compound	symmetry	method	Raman shift of the strongest line above 50 cm⁻¹ [cm⁻¹]	maximum zone-center phonon frequency without the nonanalytic correction [cm⁻¹]
Co-Ti-In compound Co$_{2}$TiIn	Fm$\bar{3}$m, No. 225	r2SCAN	208	246